Simulation summary

Q: What does PBEsol give for Mg6SeSTe4 (space group C2/m, No. 12)?
A: The bulk modulus is 55 GPa.